At the r²SCAN+D3(BJ) level, In4Ta4CO15 [No. 1] shows a largest spin moment on one atom of 1.171 μB.
At the rVV10 level, B substituting for C (site 1 of 4) in AgC6F5 [Cmcm] (8.33% B) (remark: doubtful) shows a largest spin moment on one atom of 0.061 μB.
According to r2SCAN, the (010) facet of Cu2NiO3 [No. 59] (film thickness 4.7 Å) (remark: not the ground state; doubtful) has a largest spin moment on one atom of 1.176 μB.
At the SCAN+rVV10 level, the (100) facet of CaFeSn3 [No. 107] (film thickness 9.4 Å) (remark: doubtful: the cells may differ in a second way, such as a distortion that only some of them made, so their differences needn't come from the stated change) shows a largest spin moment on one atom of 2.264 μB.
At the r2SCAN level, substitutional boron on the silicon site (site 5 of 5) in SnSi5N8 [No. 6] (1/10 substitution) (remark: doubtful) shows a largest spin moment on one atom of 0.501 μB.
According to PBEsol, a neutral I vacancy (site 2 of 3) in CsBe2I5 [C2] (32-atom cell) (remark: doubtful) has a largest spin moment on one atom of 0.302 μB.
At the PBEsol level, the (100) facet of CuTa2O6 (copper(II) tantalate) [No. 2] (film thickness 14.6 Å) (remark: not the ground state) shows a largest spin moment on one atom of 0.617 μB.
According to HISS, Ni2BiSbO8 [No. 44] has a largest spin moment on one atom of 1.149 μB.
At the PBEsol level, the (10-11) facet of V5Co8 [No. 166] (film thickness 7.8 Å) (remark: doubtful) shows a largest spin moment on one atom of 1.172 μB.
At the r2SCAN level, Rb4K2Fe2O5 [No. 8] shows a largest spin moment on one atom of 3.253 μB.
According to HSE06, substitutional gallium on the tin site in a sheet of SnSe (tin selenide) (1/18 substitution) has a largest spin moment on one atom of 0.204 μB.
According to WC, a neutral mercury-on-sulfur antisite (site 1 of 5) in CdHg3ZnS5 [No. 8] (cell size N_atoms = 30) has a largest spin moment on one atom of 0.000 μB.
According to PBEsol+SOC, a sheet of LiCrBr4 [P2/m] (2 layers) has a largest spin moment on one atom of 2.929 μB and a largest orbital moment on one atom, in size of 0.030 μB.
At the MGGAC level, NaMnCl3 (sodium manganese trichloride) [No. 148] shows a largest spin moment on one atom of 4.604 μB.
According to PBEsol, substitutional carbon on the oxygen site (4-fold site) in post-perovskite magnesium metagermanate (1/30 substitution) (remark: doubtful: two programs disagree under PBEsol) has a largest spin moment on one atom of 1.004 μB.
At the r²SCAN+D3(BJ) level, substitutional platinum on the germanium site in orthorhombic copper germanate [No. 51] (1/8 substitution) (remark: not the ground state) shows a largest spin moment on one atom of 0.707 μB.
According to r2SCAN, Ba2OsHO6 [No. 8] (remark: not the ground state) has a largest spin moment on one atom of 0.435 μB.
According to PBEsol, the (100) facet of orthorhombic bismuth ferrite (film thickness 11.1 Å) (remark: not the ground state; doubtful: the result may have an error that comes from the set-up or the analysis) has a largest spin moment on one atom of 2.853 μB.
At the PBEsol level, H8CdCuO4Cl4 [P-1] shows a largest spin moment on one atom of 0.581 μB.
According to r2SCAN, CaNi2RuO6 [No. 146] has a largest spin moment on one atom of 1.687 μB.
At the HISS level, a (001) surface slab of VSiO3 (thickness: approx. 10 Å, indexing: ordered cell, substitution: Se for outermost O) shows a largest spin moment on one atom of 2.404 μB.
At the PBEsol level, the (100) surface of Cs2MnF2Cl4 [I4/mmm] (3.4 Å film) shows a largest spin moment on one atom of 2.521 μB.
At the HISS level, CoMnS3 [No. 11] shows a largest spin moment on one atom of 3.753 μB.
At the MVS level, substitutional bromine on the selenium site in RbNa2TaSe4 [No. 121] (1/16 substitution) shows a largest spin moment on one atom of 0.635 μB.